Computed values

ZrNi4B in P6/mmm
functional: r²SCAN
volume: 11.5 Å³/atom